Within HSE06 on r2SCAN geometries, an O atom (bonded to 1 In and 3 Zn; 3.09 Å from the defect) at an O vacancy holding one H (charge -1; as H on metal; the missing O was bonded to 1 In and 3 Zn; nearest metals In at 1.4 Å, Zn at 1.8 Å, Zn at 2.1 Å, Zn at 2.7 Å and Zn at 3.3 Å) in amorphous indium zinc oxide with an atomic In:Zn ratio of 1:3 (remark: such values missed their lab check; a learned potential made the glass; it may ionize in a larger cell; metals trap two of the electrons, and in HSE06 such forms are almost never as stable as charge +1) is found to have a ¹⁷O quadrupole coupling constant (C_Q) of -2.81 MHz. Within HSE06 on r2SCAN+rVV10 geometries, a 180° ferroelectric domain wall lying in the (21-30) plane of wurtzite CdS (an IDB* with a kink every 2½ cells, whose step moves those kinks, at -3% biaxial strain across the polar axis) (remark: not checked against measurements) is found to have an areal energy density of the domain wall of 130.1 mJ/m² and a Peierls barrier of the domain wall per unit area of 82.8 mJ/m². H(i) in TiAlN2 (space group I41/amd) (another low site, H next to 1 N, 1.00 Å from the nearest ideal N site) was studied in DFT-r2SCAN (remark: rough, from a coarse k-mesh), where its defect relaxation volume equals 3.9 Å3. a free-standing brookite TiO2(100) slab with 6 cation layers (indexed on a 9.2 × 5.4 × 5.1 Å cell, at +2% biaxial strain, bare) was studied in r2SCAN+rVV10 (remark: not checked against measurements), where its ⟨d_bond⟩ in cation layer 1 from the surface (both faces averaged) equals 1.855 angstrom, its ⟨d_bond⟩ in cation layer 2 from the surface (both faces averaged) equals 1.949 angstrom and its ⟨d_bond⟩ in cation layer 3 from the surface (both faces averaged) equals 1.954 angstrom. The reaction Al* + 3 F* + 2 SiH4(g) → Al vacancy + AlH2F(g) + 2 SiH3F(g) at a top Al atom (originally bonded to 2 O and 2 F) on am-Al2O3 with 7.2 F per nm² of surface (1.11 nm² cell) was studied in rev-vdW-DF2//r2SCAN+rVV10 (remark: r2SCAN+rVV10 missed its lab check on which materials etch; one patch of a glass that a learned potential made; the surface is metastable, as it has a lower form), where its energy change of the overall reaction per etched atom equals 3.84 eV. Within DD-RSH-CAM, C(Y) in cubic Y2O3 (space group Ia-3) (on the 24d site with 6 O neighbours at a mean 2.28 Å) (remark: this method missed its lab check) is found to have a most positive stable charge state of 1 e. the loss of one H atom from adsorbed CH3NHCHCH2 to the Co/Si-terminated CoSi(100) surface, leaving CH3NHCHCH* and H* was studied in optB88-vdW//rev-vdW-DF2 (remark: not checked against measurements), where its energy change of the surface reaction, each species adsorbed on its own equals 0.52 eV. the reaction Hf(GeH3)Cl3(g) + e⁻ → Hf(GeH3)Cl2⁻(g) + Cl(g) was studied in PBE0-D3(BJ)//ωB97X-D3(BJ) (remark: not checked against measurements; a ground state's spin is unsure), where its thermodynamic threshold (T = 0 K) equals 3.99 eV. Within RPBE//rev-vdW-DF2, the reaction MoO2Cl2* → MoOCl2* + O* on Si-terminated tetragonal MoSi2(112) precovered with 8.1 Cl per nm² (1.24 nm² cell) (remark: the layer has a lower arrangement that the search missed; the surface itself rearranges; the layer rearranges into a higher form than its reference, and a lower one may exist; may include a further rebuilding of the surface) is found to have a TS energy vs. gas-phase reactant of 2.08 eV and a transition-state destabilization relative to the clean surface, both energies referenced to the gas (positive = less stable) of 2.96 eV. gaseous Mo(NMe2)2 (name: bis(dimethylamido)molybdenum) was studied in ωB97X-D3(BJ), where its distance from the molybdenum centre to a ligand nitrogen atom equals 1.968 angstrom and its N-Mo-N bond angle equals 140 °. Within transition-state theory on r2SCAN+rVV10, MoO2Cl2 adsorbed on (0001) surface of wurtzite CoO bearing 5.7 bridging OH groups per square nanometre, representing cobalt native oxide (1.40 nm² cell, gas at 10 Pa) (remark: not checked against measurements; includes a rearrangement of the surface) is found to have a log₁₀ of the equilibrium fractional surface coverage of the undissociated molecule at 250 °C, reactions excluded of 0.0. An N atom (in C6H16HfN2; bonded to 2 C and Hf) of the adsorbed product of the step O-H* + O-Hf(NEtMe)3* → (O)2Hf(NEtMe)2* + HNEtMe (earlier: Hf(NEtMe)4 binds at O-H and loses NEtMe as HNEtMe) on hydroxylated monoclinic HfO2(-111), with 2.3 terminal OH and 2.3 bridging OH per nm² (coverage 0.76 per nm²) was studied in r2SCAN+rVV10 (remark: the product may have lower forms), where its r(N-C) equals 1.45 angstrom, its r(N-Hf) equals 2.02 angstrom and its z coordinate relative to the highest non-hydrogen atom of the slab without adsorbate equals 2.4 angstrom.